Computed values

amorphous Ga-Zn oxide (Ga:Zn = 5:1), O atom (bonded to 3 Ga at 1.86 to 1.93 Å) (the 3rd highest in coupling of 3 such), defect-free, quenched sample 1 / LAK on r2SCAN geometries (remark: such values missed their lab check; a learned potential made the glass) / nuclear quadrupole coupling constant C_Q of ¹⁷O: 4.49 MHz
a-InGaZnO₄ obtained at a quenching rate of 3 K ps⁻¹, O atom (bonded to 2 In and 1 Ga; 3.36 Å from the defect) (the higher in coupling of 2 such) at interstitial H (charge +1; as a hydroxyl; nearest metals Zn at 2.4 Å, Zn at 2.4 Å, In at 2.5 Å, Ga at 2.6 Å and Ga at 2.9 Å) / LAK on r2SCAN geometries (remark: such values missed their lab check; a learned potential made the glass; includes a lasting rearrangement of the glass) / nuclear quadrupole coupling constant C_Q of ¹⁷O: 4.22 MHz